DFT results

DFT-HSE06 run on Ti-In compound Ti₅In₃ [P6₃/mcm] finished: electronic DOS in a window of about ±0.4 eV centered on the Fermi energy = 0.739 states/eV per atom
DFT-r2SCAN run on Ba₃AlO₅ (barium aluminum oxide) [I4/mcm], Rb_Ba defect (10-fold site), on 1 of 24 sublattice sites finished: electronic DOS in a window of about ±0.4 eV centered on the Fermi energy = 0.851 states/eV per atom
M05-2X run on SbS [P-3m1], Bi substituting for Sb (site 2 of 3), 1 in 18 finished: computed maximum bandgap in the neighbourhood of the Fermi energy = 1.705 eV, computed energy gap between occupied and unoccupied states = 1.705 eV
PET-OMat-S (machine-learned potential) run on LiGdS₂ (lithium gadolinium sulfide) [R3̄m] finished: atomic volume = 21 Å^3/atom
DFT-PBEsol run on Hf₂NiSi₃ (hafnium nickel silicide) [Fmmm], neutral Vac_Ni defect, 36-atom supercell finished: electronic DOS in a window of about ±0.4 eV centered on the Fermi energy = 0.274 states/eV per atom
DFT-HSE06 run on MgInBi [F-43m], (110) surface, 9.9 Å film finished: computed Eg = 0.0 eV
N12-SX run on CuNiC₄N₄, neutral C_N defect in a sheet, 20-atom supercell finished: VBM depth below vacuum = 6.7 eV
DFT-HSE06 run on ScGeSbTe₄ [P1], neutral Vac_Te defect (next to 1 Ge, 1 Sb and 2 Sc), 28-site supercell, all Δμ = 0 relative to the elemental phases (remark: doubtful: it includes the strain energy of another functional's geometry) finished: E_f = 1.5 eV
TM run on NbWPd2Si2 [P21/m], (010) surface, 5.5 Å film (remark: doubtful: it includes the strain energy of another functional's geometry) finished: surface energy = 2.7 J/m^2
DFT-HSE06 run on Fe₂TlS₂ (iron thallium sulfide) [I4/mmm], neutral S_Tl defect, 25-atom supercell finished: electronic DOS in a window of about ±0.4 eV centered on the Fermi energy = 0.204 states/eV per atom
WC run on LiCl₂ (lithium chloride) [P1̄], neutral Vac_Cl defect (1-fold site), Li-rich case, periodic cell with 24 atoms (remark: doubtful: it includes the strain energy of another functional's geometry) finished: E_f = -0.8 eV
optB88-vdW run on NbIr4Al5 [P4/mmm], (110) surface, 8.4 Å film finished: WF = 5.1 eV
DFT-r2SCAN run on Ba₃MoO₆ (barium molybdenum oxide) [C2/m], Pb_Ba defect (6-fold site), on 1 of 12 sublattice sites finished: cell length a = 10.50 Å, b lattice parameter = 6.083 Å, lattice parameter c = 6.282 Å, ⟨dNN⟩ (dopant site, 6-fold coordination) = 2.510 Å, per-atom volume change ΔV/V0 = -1.135 %
DFT-HSE06 run on LaNbMnGe₂ (lanthanum niobium manganese germanide) [I4̄m2] finished: computed Eg = 0.0 eV
DFT-HSE06 run on IrBiTe [P213] (remark: doubtful: it includes the strain energy of another functional's geometry) finished: formation energy = -0.4 eV per atom
DFT-r2SCAN run on marcasite-type NiSe₂ (100) surface [Pnnm], 12.1 Å thick film finished: electronic DOS in a window of about ±0.2 eV centered on the Fermi energy = 0.709 states/eV per atom
MACE-MPA-0 (machine-learned potential) run on Ta₃B₂As [P6₃/mmc], neutral As_B defect, 36-site supercell, all Δμ = 0 relative to the elemental phases finished: E_f = 1.9 eV
DFT-HSE06 run on V-Cr-Co compound V₄CrCo [P4/mmm], (110) surface, 4.1 Å thick film (remark: doubtful: it includes the strain energy of another functional's geometry) finished: surface energy = 3.0 J/m^2
SevenNet-l3i5 (machine-learned potential) run on Sr-Ni-Ga compound SrNi₂Ga₂ [P4/nmm], (100) surface, 6.3 Å thick film finished: surface energy = 0.7 J/m^2
DFT-r2SCAN run on Sc₂Fe₂CSn₂ (010) surface [C2/m], 8.4 Å thick film finished: electronic DOS in a window of about ±0.2 eV centered on the Fermi energy = 0.447 states/eV per atom, spin polarisation of the electronic states near the Fermi level = -4.17 %, maximum local spin moment = 2.690 μ_B
HISS+SOC run on LiSbF6 [R-3], (10-10) surface, 4.5 Å film finished: VBM depth below vacuum = 8.5 eV
DFT-PBEsol run on CsCuS (cesium copper sulfide) [Cmcm] finished: θD from elastic constants = 140.3 K
DFT-PBEsol run on Pd12AuIn3 [P4/mmm], Ge substituting for In (site 2 of 2), 1 in 6 finished: substitutional energy = 0.3 eV
DFT-PBEsol run on Nb₅SiAs₂ [I4/mcm] finished: bulk modulus B0 = 203 GPa